First-principles data

Task: estimate the r2SCAN+rVV10 result for TiZrSc (P$\bar{6}$m2).
Answer: ω$_p$,a 2.36 eV, ω$_p$,b 2.36 eV, plasma frequency along the c axis 3.53 eV and maximum directional plasma frequency ω$_p$,max 3.53 eV

Q: What does r2SCAN+U give for Mo$_3$LaPb$_2$O$_{12}$ (P$\bar{1}$)?
A: The shear modulus G is 21 GPa and the Young's modulus is 58 GPa.

Task: estimate the linear response in PBEsol result for Sc$_3$BN (R$\bar{3}$m).
Answer: λ$_e$-ph 0.30

Task: estimate the r²SCAN result for SrRhGeH (P4/mmm).
Answer: compression modulus 64 GPa

Task: estimate the r2SCAN, Reuss's bound at 300 K result for magnesium scandium sulfide (Fd$\bar{3}$m).
Answer: r2SCAN Reuss-averaged bulk modulus at 300 K 73.6 GPa

Q: What does r²SCAN give for K6CdTl6Pb6 (R-3)?
A: The cell volume per atom is 36.5 Å³ per atom.

Task: estimate the at 0 K, r2SCAN result for Be$_4$TeO$_7$ (F$\bar{4}$3m).
Answer: largest clamped electro-optic coefficient 0.69 pm/V, constant-strain EO figure of merit n³r in the most favorable direction 3.9 pm/V and maximum clamped EO figure of merit n³r/ε$_r$ (ε$_r$ in the field direction) 0.54 pm/V

Q: What does r2SCAN+rVV10 give for ThNaS$_2$ (R$\bar{3}$m)?
A: The shear modulus G is 29 GPa and the Young's modulus is 74 GPa.